First-principles data

When AlI* on Al/Co-terminated CoAl(110) is calculated with rev-vdW-DF2, the minimum bond length from adsorbed-species aluminum to surface cobalt is 2.35 Å, the shortest Al(adsorbate)–Al(surface) bond length is 2.76 Å and the r(Al–I) within the adsorbate is 2.48 Å.

We ran rev-vdW-DF2 on AlH3Cl adsorbed on the Co(0001) surface and found that its minimum bond length from adsorbed-species aluminum to surface cobalt is 2.38 Å, its minimum bond length from adsorbed-species hydrogen to surface cobalt is 1.55 Å, its r(Al–Cl) within the adsorbate is 2.10 Å and its longest intra-adsorbate Al-H bond length is 1.93 Å.